Calculated properties

Ru3PdAl4 (Im-3m, cubic)
functional: r2SCAN meta-GGA
longitudinal sound speed in the polycrystalline material: 6.806 km/s
polycrystalline transverse sound velocity: 3.859 km/s
Debye temperature from elastic constants: 538.2 K

TaNbW10 (P-1)
functional: DFT (PBEsol)
longitudinal sound speed in the polycrystalline material: 5.166 km/s
polycrystalline transverse sound velocity: 2.778 km/s
Debye temperature from elastic constants: 366.8 K

A15 Mo3Al (Pm-3n, cubic)
functional: PET-OMAD-S (machine-learned potential)
longitudinal sound speed in the polycrystalline material: 6.790 km/s
polycrystalline transverse sound velocity: 3.895 km/s
Debye temperature from elastic constants: 523.8 K

Ti4IrRh3Sb4 (P-43m)
functional: r2SCAN meta-GGA
longitudinal sound speed in the polycrystalline material: 5.351 km/s
polycrystalline transverse sound velocity: 2.745 km/s
Debye temperature from elastic constants: 342.6 K

Sc6Se3TeO2 (C2/m, monoclinic)
functional: DFT (PBEsol)
longitudinal sound speed in the polycrystalline material: 5.601 km/s
polycrystalline transverse sound velocity: 3.100 km/s
Debye temperature from elastic constants: 396.7 K

LiScCuAl (F-43m)
functional: HSE06 hybrid DFT
longitudinal sound speed in the polycrystalline material: 6.635 km/s
polycrystalline transverse sound velocity: 4.159 km/s
Debye temperature from elastic constants: 549.9 K

MgHfCoGa (F-43m)
functional: SevenNet-l3i5 (machine-learned potential)
longitudinal sound speed in the polycrystalline material: 4.137 km/s
polycrystalline transverse sound velocity: 1.546 km/s
Debye temperature from elastic constants: 206.5 K

TiMnRhSn (F-43m, cubic)
functional: MACE-MPA-0 (machine-learned potential)
longitudinal sound speed in the polycrystalline material: 4.800 km/s
polycrystalline transverse sound velocity: 2.409 km/s
Debye temperature from elastic constants: 322.9 K

Lu3Pd6Ag2Au (C2/m)
functional: DFT (PBEsol)
longitudinal sound speed in the polycrystalline material: 4.137 km/s
polycrystalline transverse sound velocity: 2.090 km/s
Debye temperature from elastic constants: 272.4 K

Hf2Zr4B3C (C2, monoclinic)
functional: DFT (PBEsol)
remark: doubtful: it relaxed to a cell whose proportions differ from the given one's by over 8%
longitudinal sound speed in the polycrystalline material: 5.691 km/s
polycrystalline transverse sound velocity: 3.245 km/s
Debye temperature from elastic constants: 425.3 K

Hf3ZrO8 (Pm, monoclinic)
functional: DFT (PBEsol)
longitudinal sound speed in the polycrystalline material: 6.063 km/s
polycrystalline transverse sound velocity: 3.121 km/s
Debye temperature from elastic constants: 485.8 K

Pd3Al (P4/mbm, tetragonal)
functional: EAM (force field)
remark: doubtful
longitudinal sound speed in the polycrystalline material: 4.711 km/s
polycrystalline transverse sound velocity: 2.135 km/s
Debye temperature from elastic constants: 289.6 K